LAK ΔSCF on r²SCAN geometries predicts that a Zn atom (neighbours O at 1.93, 1.95 and 2.02 Å; H at 1.66 Å; nearest metal Zn at 2.92 Å; 1.66 Å from the defect) at an O vacancy holding one H (charge -1; as H on metal; the missing O was bonded to 1 Ga and 2 Zn; nearest metals Zn at 1.4 Å, Ga at 1.6 Å, Zn at 2.3 Å, Zn at 3.2 Å and Zn at 3.3 Å) in amorphous Ga-Zn oxide (Ga:Zn = 1:2) (remark: not checked against measurements; a learned potential made the glass; metals trap two of the electrons, and in HSE06 such forms are almost never as stable as charge +1; without the cell's charged background, about 0.2 eV higher per unit of positive charge) has a ΔE<sub>B</sub>(Zn 2p) with respect to the pristine-film Zn average of -0.19 eV.
r²SCAN ΔSCF gives a Zn atom (neighbours O at 1.85, 1.87 and 1.96 Å; nearest metal Zn at 2.94 Å; 2.37 Å from the defect) at an O vacancy (charge +2; the missing O was bonded to 4 Zn; nearest metals Zn at 1.9 Å, Zn at 2.2 Å, Zn at 2.4 Å, Zn at 2.7 Å and Zn at 2.9 Å) in a-InGaZnO (In:Ga:Zn = 1:1:2) (remark: not checked against measurements; a learned potential made the glass; without the cell's charged background, about 0.2 eV higher per unit of positive charge) a ΔE<sub>B</sub>(Zn 2p) with respect to the pristine-film Zn average of 0.45 eV.
HSE06 ΔSCF on r²SCAN geometries gives a Zn atom (neighbours O at 1.97, 2.01 and 2.01 Å; H at 1.66 Å; nearest metal Zn at 2.85 Å; 1.66 Å from the defect) at an O vacancy holding two H (charge 0; as two H on metals; the missing O was bonded to 4 Zn; nearest metals Zn at 1.9 Å, Zn at 1.9 Å, Zn at 1.9 Å, Zn at 2.2 Å and Ga at 3.5 Å) in a-InGaZnO (In:Ga:Zn = 5:1:6) (remark: not checked against measurements; a learned potential made the glass) a ΔE<sub>B</sub>(Zn 2p) with respect to the pristine-film Zn average of 0.39 eV.
r²SCAN ΔSCF predicts that a Zn atom (neighbours O at 1.92, 1.93 and 1.94 Å; H at 1.64 Å; nearest metal In at 2.92 Å; 1.64 Å from the defect) at an O vacancy holding one H (charge +1; as H on metal; the missing O was bonded to 2 In and 1 Zn; nearest metals Zn at 1.8 Å, In at 2.0 Å, In at 2.3 Å, In at 3.2 Å and Zn at 3.5 Å) in amorphous In-Zn oxide (In:Zn = 1:2) (remark: not checked against measurements; a learned potential made the glass; without the cell's charged background, about 0.2 eV higher per unit of positive charge) has a ΔE<sub>B</sub>(Zn 2p) with respect to the pristine-film Zn average of 0.29 eV.
HSE06 ΔSCF on r²SCAN geometries predicts that a Zn atom (with a share of the trapped electrons; neighbours O at 1.95, 2.04 and 2.06 Å; nearest metal Zn at 2.46 Å; 1.81 Å from the defect) at an O vacancy (charge 0; the missing O was bonded to 4 Zn; nearest metals Zn at 1.7 Å, Zn at 1.7 Å, Zn at 1.8 Å, Zn at 2.4 Å and Zn at 3.2 Å) in amorphous In-Zn oxide (In:Zn = 1:5) (remark: not checked against measurements; a learned potential made the glass) has a ΔE<sub>B</sub>(Zn 2p) with respect to the pristine-film Zn average of 0.31 eV.
LAK ΔSCF on r²SCAN geometries predicts that a Zn atom (neighbours O at 1.88, 1.90 and 2.03 Å; H at 1.65 Å; nearest metal Zn at 2.90 Å; 1.65 Å from the defect) at an O vacancy holding one H (charge +1; as H on metal; the missing O was bonded to 1 In and 2 Zn; nearest metals Zn at 1.8 Å, In at 2.1 Å, Zn at 2.4 Å, Zn at 3.4 Å and Zn at 3.5 Å) in amorphous In-Zn oxide (In:Zn = 1:1) (remark: not checked against measurements; a learned potential made the glass; the structure isn't a minimum in HSE06; without the cell's charged background, about 0.2 eV higher per unit of positive charge) has a ΔE<sub>B</sub>(Zn 2p) with respect to the pristine-film Zn average of 0.28 eV.
HSE06 ΔSCF on r²SCAN geometries predicts that a Zn atom (with a share of the trapped electrons; neighbours O at 2.03, 2.10 and 2.16 Å; nearest metal Ga at 2.45 Å; 1.16 Å from the defect) at an O vacancy (charge 0; the missing O was bonded to 1 Ga and 3 Zn; nearest metals Zn at 1.2 Å, Ga at 1.4 Å, Zn at 3.0 Å, Zn at 3.2 Å and Ga at 3.2 Å) in a-InGaZnO (In:Ga:Zn = 1:3:2) (remark: not checked against measurements; a learned potential made the glass; includes a lasting rearrangement of the glass) has a ΔE<sub>B</sub>(Zn 2p) with respect to the pristine-film Zn average of 0.19 eV.